Ba on the Al site at the 180° domain boundary on the (11-20) plane in wurtzite AlN (the armchair inversion boundary, charge -1, one defect per 107 Å² of wall) was studied in r²SCAN on r²SCAN+rVV10 geometries (remark: not checked against measurements; uncorrected for its images' field, which can attract the wall), where its size of its energy difference between the two domains equals 0.000 eV.